near-interface V_O for SiO2 on the polar c-plane faces of 4H-SiC, 3.1 Å into the amorphous SiO2 from interface 1, the Si face, (0001), of 4H-SiC against SiO2, total charge 0, reaction: Si-Si + H2O → Si-OH + H-Si by HISS (remark: one path at one site in one model; a route with other bond changes is lower; not checked against measurements) -> energy of the transition state relative to the neutral site alone and H2O in the gas 3.36 eV
regular Si-O bond near the interface of SiO2 on Si(001), 0.7 Å into the amorphous SiO2 from interface 1, total charge 0, reaction: among the atoms of Si-O + H2O, a step that breaks O-H and forms Si-O and O-H by r²SCAN (remark: one path at one site in one model; a more direct path may be much lower; not checked against measurements) -> energy of the transition state relative to the neutral site alone and H2O in the gas 1.30 eV
regular In-O bond near the interface of amorphous Al2O3 on cubic bixbyite (Ia3̄) In2O3(001), 0.6 Å into the bixbyite In2O3 from interface 2, total charge 0, reaction: In-O + H2O → In-OH + H-O by r²SCAN (remark: one path at one site in one model; not checked against measurements) -> energy of the transition state relative to the neutral site alone and H2O in the gas 1.11 eV, energy of the final state relative to the neutral site alone and H2O in the gas 0.84 eV
near-interfacial oxygen vacancy in the GeO2/Ge(001) system, 0.6 Å into the amorphous GeO2 from interface 1, total charge 0, reaction: Ge-Ge + H2O → Ge-OH + H-Ge by r2SCAN+rVV10 (remark: one path at one site in one model; an end point may not be fully relaxed; may include a change elsewhere in the stack; not checked against measurements) -> energy of the transition state relative to the neutral site alone and H2O in the gas 0.24 eV, energy of the final state relative to the neutral site alone and H2O in the gas -0.73 eV
intact Zn–O bond near the amorphous HfO2/amorphous InGaZn4O7 interface, 0.2 Å into the amorphous HfO2 from interface 1, total charge 0, reaction: among the atoms of Zn-O + H2O, a step that breaks O-Hf and O-H and forms Ga-O, Zn-O, Zn-O, O-Hf and O-H by r²SCAN (remark: one path at one site in one model; a more direct path may be much lower; not checked against measurements) -> energy of the transition state relative to the neutral site alone and H2O in the gas 0.49 eV
near-interfacial oxygen vacancy in the Si4O5N2/Si(001) system, 0.3 Å into the amorphous Si4O5N2 from interface 1, total charge 0, reaction: Si-Si + H2O → Si-OH + H-Si by RPBE (remark: one path at one site in one model; an end point may not be fully relaxed; more than one step, with one saddle converged; not checked against measurements) -> energy of the transition state relative to the neutral site alone and H2O in the gas 2.25 eV
a regular Zn-O bond near the interface of amorphous Al2O3 on amorphous InGaZn4O7, 0.1 Å into the amorphous InGaZn4O7 from interface 2, total charge 0, reaction: Zn-O + H2O → Zn-OH + H-O by r2SCAN+rVV10 (remark: one path at one site in one model; the bonds that change differ from those named; an end point may not be fully relaxed; more than one step, with one saddle converged; not checked against measurements) -> energy of the transition state relative to the neutral site alone and H2O in the gas 1.17 eV
intact Hf–O bond near the amorphous HfO2/amorphous InGa3Zn2O8 interface, 3.0 Å into the amorphous HfO2 from interface 1, total charge 0, reaction: Hf-O + H2O → Hf-OH + H-O by r2SCAN+rVV10 (remark: one path at one site in one model; a route with other bond changes is lower; may include a change elsewhere in the stack; not checked against measurements) -> energy of the transition state relative to the neutral site alone and H2O in the gas 0.90 eV
regular Hf-O bond near the interface of HfO2/nitrided SiO2 on Si(001), 1.1 Å into the amorphous SiO2 from interface 2, the first interface of SiO2 with HfO2, total charge 0, reaction: Hf-O + H2O → Hf-OH + H-O by HSE (remark: one path at one site in one model; no saddle lies above both ends; not checked against measurements) -> energy of the transition state relative to the neutral site alone and H2O in the gas 2.02 eV
regular In–O bond near the a-SiO2/a-InGaZnO4 interface (model 2), 0.2 Å into the amorphous SiO2 from interface 2, total charge 0, reaction: In-O + H2O → In-OH + H-O by r2SCAN+rVV10 (remark: one path at one site in one model; the bonds that change differ from those named; not checked against measurements) -> energy of the transition state relative to the neutral site alone and H2O in the gas 0.57 eV, energy of the final state relative to the neutral site alone and H2O in the gas 0.02 eV
an O vacancy near the interface of amorphous SiO2 on monolayer MoS2, 2.5 Å into the amorphous SiO2 from interface 1, total charge 0, reaction: Si-Si + H2O → Si-OH + H-Si by HISS (remark: one path at one site in one model; not checked against measurements) -> energy of the transition state relative to the neutral site alone and H2O in the gas 0.85 eV, energy of the final state relative to the neutral site alone and H2O in the gas -2.72 eV
intact Si–O bond near the amorphous La2O3/amorphous SiO2 interface, 2.7 Å into the amorphous SiO2 from interface 1, total charge 0, reaction: Si-O + H2O → Si-OH + H-O by HSE (remark: one path at one site in one model; more than one step, with one saddle converged; not checked against measurements) -> energy of the transition state relative to the neutral site alone and H2O in the gas 1.02 eV